crystal & space group & functional & remark & result \\
\hline
BaSrCu2 & P-6m2 & r2SCAN+rVV10 & - & stiffness matrix element C$_{11}$ 48.7 GPa; stiffness matrix element C$_{12}$ 18.8 GPa; stiffness matrix element C$_{13}$ 10.5 GPa; stiffness matrix element C$_{33}$ 30.6 GPa; stiffness matrix element C$_{44}$ 4.8 GPa \\
ordered Hf$_{0.5}$Zr$_{0.5}$Au$_{2}$ & P4/mmm, No. 123 & r²SCAN & elastically unstable & stiffness matrix element C$_{11}$ 173 GPa; stiffness matrix element C$_{12}$ 176 GPa; stiffness matrix element C$_{13}$ 129 GPa; stiffness matrix element C$_{33}$ 277 GPa; stiffness matrix element C$_{44}$ 62.9 GPa; stiffness matrix element C$_{66}$ 104 GPa \\